trigonal AuBa<sub>2</sub>N in #164 | r²SCAN+rVV10 | net spin moment: 0.0 μB per atom
hexagonal CuZr<sub>5</sub>P<sub>3</sub> in #193 | r²SCAN | net spin moment: 0.0 μB per atom
RbCrICl2 in P42/mcm | r²SCAN+U | net spin moment: 0.0 μB per atom
orthorhombic CuSiO<sub>3</sub> in #51 | GGA-PBE | net spin moment: 0.0 μB per atom
orthorhombic CoIBr in #24 | r²SCANh | net spin moment: 0.0 μB per atom
orthorhombic Fe<sub>2</sub>Ca<sub>2</sub>O<sub>5</sub> in #62 | r²SCAN+U | net spin moment: 0.0 μB per atom
cubic Ru<sub>6</sub>Zr<sub>5</sub>As<sub>6</sub> in #229 | GGA-PBE | net spin moment: 0.0 μB per atom
orthorhombic AuKS in #63 | r²SCAN+rVV10 | net spin moment: 0.0 μB per atom
tetragonal Fe<sub>2</sub>ZnO<sub>4</sub> in #122 | r²SCAN+U | net spin moment: 0.0 μB per atom
rhombohedral ordered GaSe<sub>0.5</sub>S<sub>0.5</sub> in #160 | GGA-PBE | net spin moment: 0.0 μB per atom
Cl₆InKRb₂ in Fm-3m | r²SCAN+rVV10 | net spin moment: 0.0 μB per atom
hexagonal VCsF<sub>6</sub> in #186 | r²SCAN+rVV10 | net spin moment: 0.0 μB per atom
monoclinic Tb<sub>4</sub>N<sub>2</sub>Se<sub>3</sub> in #12 | GGA-PBE (remark: 4f moments left out) | net spin moment: 0.0 μB per atom
monoclinic Cr<sub>2</sub>Ba<sub>2</sub>N<sub>5</sub> in #15 | r²SCAN (remark: the magnetic order is undecided) | net spin moment: 0.0 μB per atom
IrAu3Zn5 in I4mm | r²SCAN | net spin moment: 0.0 μB per atom
tetragonal Sn<sub>2</sub>Sc in #141 | r²SCAN | net spin moment: 0.0 μB per atom